First-principles data

- Sc3InS in Pnma, (101) surface: RPBE adsorption energy of N by RPBE -3.02 eV
- Y2IrGa3 in Cm, (001) surface: r2SCAN+rVV10 surface energy 1.42 J/m²
- SmPdIn in P-62m: DFT (r2SCAN) (remark: 4f moments left out) net moment 0.00 μB per atom
- Y2MgGe2 in P4/mbm, (221) surface: DFT (PBEsol) work function 3.65 eV